Computed values

compound	space group	theory	bulk elastic modulus [GPa]
HgMgZn2S2Se2	Ima2	MACE-MPA-0 (machine-learned potential)	52